First-principles data

We ran r2SCAN+rVV10 on C2H18F6N8O2Si (space group P-1) and found that its 44 component of the elastic stiffness tensor in Voigt notation is 5.7 GPa, its 55 component of the elastic stiffness tensor in Voigt notation is 15.0 GPa, its 66 component of the elastic stiffness tensor in Voigt notation is 3.1 GPa, its 14 component of the elastic stiffness tensor in Voigt notation is -5.1 GPa, its 15 component of the elastic stiffness tensor in Voigt notation is -1.4 GPa and its 16 component of the elastic stiffness tensor in Voigt notation is -3.4 GPa.
We ran HSE06 on Li3CuP3 (space group C2/m) and found that its theoretical VBM–CBM gap is 0.00 eV.
When CoRh5 (space group P4/mmm) is calculated with r²SCAN, the cell volume per atom is 13.3 Å3/atom.
We ran r²SCAN on K3Al2(AsO4)3 (space group Pna21) and found that its distance between the nearest arsenic and oxygen atoms is 1.64 Å, its distance between the nearest aluminum and oxygen atoms is 1.74 Å and its distance between the nearest potassium and oxygen atoms is 2.60 Å.
We ran r²SCAN on CaPtAl4Ge2 (space group R-3m) and found that its cell volume per atom is 19.8 Å3/atom.
When Cr3PdP4 (space group Pm) is calculated with r²SCAN, the G is 71.1 GPa, the Young's modulus E is 172 GPa, the Poisson's ratio is 0.21, the crystal density is 5.73 g/cm³, the B is 96.4 GPa and the universal anisotropic index is 0.27.
We ran r²SCAN on Sc4Pt3Au (space group R-3m) and found that its Sc 3d contribution to N(EF) in states per eV per Sc atom is 0.51, its Pt 5d contribution to N(EF) in states per eV per Pt atom is 0.21 and its Au 5d contribution to N(EF) in states per eV per Au atom is 0.078.
We ran HSE06 on FeCl3 (space group P312) and found that its theoretical VBM–CBM gap is 2.85 eV.
When CaZn2Ga4 (space group C2/m) is calculated with r²SCAN, the interband imaginary permittivity ε″ at 0.5 eV is 29, the interband imaginary permittivity ε″ at 0.75 eV is 40, the interband imaginary permittivity ε″ at 1 eV is 47, the interband imaginary permittivity ε″ at 1.25 eV is 47, the interband imaginary permittivity ε″ at 1.5 eV is 48 and the interband imaginary permittivity ε″ at 2 eV is 36.
We ran r2SCAN+rVV10 on LuScO2I2 (space group C2/m) and found that its formation energy is -2.89 eV atom⁻¹.
When Rb2Ga2Se3 (space group C2/m) is calculated with r2SCAN+rVV10, the smallest gallium–gallium separation d_min is 2.44 Å, the distance between the nearest gallium and selenium atoms is 2.48 Å and the distance between the nearest rubidium and selenium atoms is 3.29 Å.
We ran r2SCAN+U shifted to the HSE06 gap on SmCo(SeO3)2Cl (space group P-1) (remark: 4f levels left out) and found that its direct optical absorption onset E_onset at 1 μm⁻¹ is 4.85 eV, its theoretical absorption onset relative to the band gap is 0.30 eV, its direct optical absorption onset E_onset at 10 μm⁻¹ is 5.88 eV, its optical absorption coefficient for vertical transitions at a wavelength of 589 nm is 0.00 per μm and its ideal PCE at 0.5 μm absorber thickness (direct transitions only) is 0.0 %.
We ran r2SCAN+rVV10 on C15H14BrNO (space group P1) and found that its distance between the nearest carbon and hydrogen atoms is 1.08 Å, its distance between the nearest carbon and nitrogen atoms is 1.28 Å, its distance between the nearest carbon and oxygen atoms is 1.35 Å, its smallest carbon–carbon separation d_min is 1.38 Å and its distance between the nearest carbon and bromine atoms is 1.90 Å.
We ran r²SCAN on LaYAgAu (space group F-43m) and found that its mean La Bader volume is 22.6 Å3, its mean Y Bader volume is 17.5 Å3, its mean Ag Bader volume is 28.6 Å3 and its mean Au Bader volume is 32.9 Å3.
We ran r²SCAN on CsHSO4 (space group P21/c) and found that its 11 component of the elastic stiffness tensor in Voigt notation is 37.8 GPa, its 12 component of the elastic stiffness tensor in Voigt notation is 9.5 GPa, its 13 component of the elastic stiffness tensor in Voigt notation is 12.8 GPa, its 22 component of the elastic stiffness tensor in Voigt notation is 32.3 GPa, its 23 component of the elastic stiffness tensor in Voigt notation is 16.9 GPa and its 33 component of the elastic stiffness tensor in Voigt notation is 25.6 GPa.
When CoPt2 (space group Immm) is calculated with r²SCAN, the free-carrier plasma frequency is 6.06 eV, the √⟨v_F²⟩ is 5.47 ×10⁵ m/s, the product of resistivity and mean free path is 8.54 ×10⁻¹⁶ Ω m², the min. plasma freq. is 5.02 eV, the largest principal plasma frequency is 7.36 eV and the ρλ product along the best axis is 5.65 ×10⁻¹⁶ Ω m².
We ran r²SCAN on LaPd5Si2 (space group Immm) and found that its Fermi-level density of states is 0.37 per eV per atom.
When LaMn2GeSi (space group I4mm) is calculated with r²SCAN, the distance between the nearest manganese and silicon atoms is 2.51 Å, the distance between the nearest manganese and germanium atoms is 2.56 Å and the distance between the nearest lanthanum and germanium atoms is 3.24 Å.
When K3Na2SnBi3 (space group Ibca) is calculated with r2SCAN+rVV10 shifted to the HSE06 gap, the refractive index extrapolated to infinite wavelength is 3.42, the ε_inf is 11.7, the refractive index n (λ = 589 nm) is 3.17, the long-wavelength birefringence is 0.493, the birefringence Δn at 589 nm is 0.955 and the direct optical absorption onset E_onset at 1 μm⁻¹ is 0.53 eV.
We ran r²SCAN on Ru-99 Mossbauer data on Ta5RuPt4 (space group P4/mmm) and found that its δ(Ru) relative to metallic Ru is 0.09 mm/s, its electric quadrupole interaction parameter eQV_zz for ruthenium is 0.42 mm/s, its Vzz(Ru) is 5.45 ×10²¹ V/m² and its EFG asymmetry (Ru) is 0.00.
When SrCu10In (space group Pmmm) is calculated with r²SCAN, the lightness (L*) is 85, the CIE a* is 1, the b* value is 5 and the C* value in CIELAB color space is 6.
We ran r²SCAN on Pt4Ag (space group R-3m) and found that its lightness (L*) is 87, its CIE a* is 0.00, its b* value is 4 and its C* value in CIELAB color space is 4.
When Mg2ZnSb2 (space group P3m1) is calculated with r²SCAN, the formation energy is -0.35 eV atom⁻¹.
When Ba2SrAlGe2 (space group Ibam) is calculated with r²SCAN, the Fermi-level density of states is 0.32 per eV per atom.
When CrMn2Rh (space group P4/mmm) is calculated with r²SCAN, the Fermi-level density of states is 0.29 per eV per atom.
When Sr2US4 (space group Pbam) is calculated with HSE06, the theoretical minimum direct energy gap is 2.58 eV.
When Ce2Rh3Be (space group R-3m) is calculated with r²SCAN, the interband imaginary permittivity ε″ at 0.5 eV is 62, the interband imaginary permittivity ε″ at 0.75 eV is 50, the interband imaginary permittivity ε″ at 1 eV is 40, the interband imaginary permittivity ε″ at 1.25 eV is 35, the interband imaginary permittivity ε″ at 1.5 eV is 32 and the interband imaginary permittivity ε″ at 2 eV is 33.
We ran r²SCAN on Mn2CoAl (space group P4mm) and found that its reflectance at 450 nm is 49 %, its reflectance at 550 nm is 49 %, its reflectance at 633 nm is 48 % and its reflectance at 650 nm is 49 %.
We ran r²SCAN on CrAl2 (space group Pnma) and found that its Fermi-level density of states is 0.43 per eV per atom.
We ran r²SCAN on TiTaFeIr (space group F-43m) and found that its distance between the nearest tantalum and iron atoms is 2.68 Å, its distance between the nearest titanium and iron atoms is 2.68 Å and its distance between the nearest titanium and iridium atoms is 2.68 Å.
We ran r²SCAN on MgZrAu6 (space group C2/m) and found that its reflectance at 450 nm is 54 %, its reflectance at 550 nm is 57 %, its reflectance at 633 nm is 59 % and its reflectance at 650 nm is 60 %.
When La3Al2O7 (space group I4/mmm) is calculated with r²SCAN, the wavelength of the reflectance dip is 560 nm and the reflectivity at the dip is 9 %.